First-principles data

r2SCAN predicts that BaSn2PAs [No. 99] (in the BaZn2PAs lattice) has a ⟨dNN⟩ of 2.802 angstrom and a mean distance between the tin site and the 8 closest atoms of 3.029 angstrom.
PBEsol predicts that Sn2S3Te [R-3m] (+2% uniaxial strain along [11-20], other dimensions held) has a ⟨dNN⟩ of 2.642 angstrom, a shortest S nearest-neighbour distance of 2.577 angstrom and a first-shell S bond distance (max.) of 2.623 angstrom.
PBEsol predicts that a 2D sheet of tantalum palladium sulfide (Ta2PdS6) (both in-plane lattice constants changed by +0.5%) has a ⟨dNN⟩ of 2.394 angstrom, an out-of-plane distance between the outermost atoms of 3.631 angstrom, a shortest S nearest-neighbour distance of 2.329 angstrom and a first-shell S bond distance (max.) of 2.590 angstrom.
PBE gives a 2D sheet of Sn2PtS4Se2 (both in-plane lattice constants changed by +1.6%) a ⟨dNN⟩ of 2.514 angstrom, an out-of-plane distance between the outermost atoms of 2.968 angstrom, a shortest Se nearest-neighbour distance of 2.541 angstrom and a first-shell Se bond distance (max.) of 2.739 angstrom.
r2SCAN predicts that AuTe2I [No. 51] (under uniaxial strain of +1.5% in the [001] direction, other dimensions fixed) has a ⟨dNN⟩ of 2.897 angstrom, a shortest Au nearest-neighbour distance of 2.717 angstrom and a first-shell Au bond distance (max.) of 2.717 angstrom.
LDA predicts that ordered AlAs0.5Sb0.5 [No. 160] ([1-100], [0001] shear strain component = +4.5%) has a ⟨dNN⟩ of 2.499 angstrom, a shortest Al nearest-neighbour distance of 2.450 angstrom and a first-shell Al bond distance (max.) of 2.646 angstrom.
r2SCAN gives wurtzite AlAs (in the GaAs lattice) a ⟨dNN⟩ of 2.451 angstrom and a mean distance between the aluminum site and the 4 closest atoms of 2.454 angstrom.
PBE predicts that a 2D sheet of WSSe (both in-plane lattice constants changed by +0.8%) has a ⟨dNN⟩ of 2.471 angstrom, an out-of-plane distance between the outermost atoms of 3.235 angstrom, a shortest Se nearest-neighbour distance of 2.547 angstrom and a first-shell Se bond distance (max.) of 2.547 angstrom.